Calculated properties

HgRb2F6 [#225]
functional: MS1
remark: doubtful: the average over energy may be far from the value at the Fermi level itself, and can even change the other way
DOS within ~0.2 eV of E_F: 0.956 states/eV per atom

Mo2VTi2 [#166], external pressure of 2 GPa
functional: DFT-LDA
DOS within ~0.2 eV of E_F: 1.280 states/eV per atom

InIr3B [#166]
functional: MACE-MPA-0 (machine-learned potential)
remark: without LO-TO splitting
ω_max(Γ): 544 1/cm

NiCd6 [R-3m], on the lattice of NiAg6
functional: r²SCAN
average nearest-neighbour interatomic distance: 2.666 angstrom
Cd-site bond distance averaged over the first neighbor shell: 2.918 angstrom

chalcopyrite ZnSiP2, (001)-plane biaxial strain: +0.8%
functional: HSE
computed lowest direct band-gap energy E_dir: 1.916 eV
hole effective mass (harmonic mean over directions): 0.292 m0
elastic strain energy: 1.081 meV per atom
direction-averaged in-plane stress σ_ip (positive for tension): 1.123 GPa
observed: unstrained ZnSiP2 (I-42d): smallest direct gap 3.03 eV (80 K, thermoreflection), hole mass 0.4 m_e

PbSnO3 [R-3], at 10 GPa
functional: vdW-DF2
remark: doubtful: it relaxed to a cell whose proportions differ from the given one's by over 8%
m_e*: 0.47 m0

ordered In0.75Al0.25Sb [#38]
functional: GGA-PBEsol
atomic volume: 33.2 Å³/atom

ordered Ge0.5Sn0.5O2 [#5]
functional: r²SCAN
shortest O–X distance (X in the first shell): 1.737 angstrom
d_max from O to its first coordination shell: 1.957 angstrom

HgAuCsSe2 [#67]
functional: GGA-PBEsol
hole effective mass (harmonic mean over directions): 0.519 m0
isotropic shear modulus μ (Hill approximation): 6.43 GPa
VRH Young's modulus: 17.28 GPa
Poisson's ratio (Voigt–Reuss–Hill average): 0.343
longitudinal wave speed c_L in a polycrystal: 1.899 km/s

TiAlO3 [Pnma]
functional: r²SCAN
DOS within ~0.4 eV of E_F: 0.225 states/eV per atom
spin polarisation near the Fermi level: 99.94 %
largest single-site spin moment (m_max): 0.923 μ_B

MoPSb [Cmc21], -2.4% biaxial strain in the (100) plane
functional: MACE-MPA-0 (machine-learned potential)
atomic volume: 17.2 Å³/atom

SrMg6Al2 [P4/mmm], +1.5% biaxial strain in the (001) plane, other dimensions held
functional: HSE
remark: doubtful
DOS within ~0.2 eV of E_F: 0.311 states/eV per atom